Computed values

Crystal & Symmetry & Theory & Remark & Bulk elastic modulus [GPa] \\
\hline
CrFeSe2 & P-4m2 & rVV10 & not the ground state & 43 \\
orthorhombic NbW$_{2}$C$_{2}$N & No. 38 & r²SCAN & - & 373 \\